Calculated properties

Lu3ScO6 in R-3, rhombohedral, holes
functional: HSE06+SOC
highest power factor over relaxation time (300 K): 12 ×10¹⁰ W/(m K² s)
highest power factor over relaxation time (600 K): 16 ×10¹⁰ W/(m K² s)
highest power factor over relaxation time (900 K): 17 ×10¹⁰ W/(m K² s)

Ba5Ta4O15 in P-3m1, trigonal, neodymium replacing barium, site 2d at 1/3 2/3 0.21, in the growth that favours it most
functional: r²SCAN with HSE06 band edges
remark: further charges may be stable
formation energy with Fermi level in mid gap: -1.29 eV

ZnMnTe2 in R3m, rhombohedral
functional: r²SCAN+SOC
orbital moments (spins along [1 0.50 0.40], Mn): 0.029 μB
orbital moments (spins along b, Mn): 0.025 μB

La6AuS5 in C2/m, 197Au Mössbauer spectrum
functional: r²SCAN+rVV10
quadrupole splitting (Au): -0.23 mm/s

Zr3CN2 in Immm
functional: DFT-r2SCAN
rms displacement at 298 K (Zr, a): 0.052 Å
rms displacement at 298 K (Zr, b): 0.052 Å
rms displacement at 298 K (Zr, c): 0.052 Å
rms displacement at 298 K (C, a): 0.059 Å
rms displacement at 298 K (C, b): 0.059 Å
rms displacement at 298 K (C, c): 0.060 Å

Fe3Pt4Ga in Pmmm, orthorhombic
functional: r²SCAN+SOC
magnetic anisotropy constant: 0.11 MJ/m³
magnetic anisotropy energy: 0.026 meV per magnetic atom

V6Mo5Fe in Immm, orthorhombic
functional: r²SCAN+SOC
magnetic anisotropy constant: 0.078 MJ/m³
magnetic anisotropy energy: 0.082 meV per magnetic atom

BaAg2Au4 in I4/mmm, tetragonal
functional: DFT-r2SCAN
quadrupole coupling size (Au): 216 MHz
highest NQR line (Au): 117 MHz

Rb6OCl3 in R-3c
functional: r²SCAN+rVV10
electrons outside the atoms per formula unit: 0.42

Zr3Co2Ru in P4/mmm, tetragonal
functional: r²SCAN+SOC
magnetic anisotropy constant: -0.025 MJ/m³
magnetic anisotropy energy: -0.0078 meV per magnetic atom

Co3PdGa4 in Pmmm, orthorhombic
functional: r²SCAN+SOC
magnetic anisotropy constant: 0.032 MJ/m³
magnetic anisotropy energy: 0.0067 meV per magnetic atom

Hg4MnTe5 in I-4, tetragonal
functional: r²SCAN+rVV10
field gradient Vzz (Hg): -1.61 ×10²¹ V/m²
field gradient's asymmetry (Hg): 0.52
quadrupole coupling size (Hg): 15.1 MHz
highest NQR line (Hg): 7.87 MHz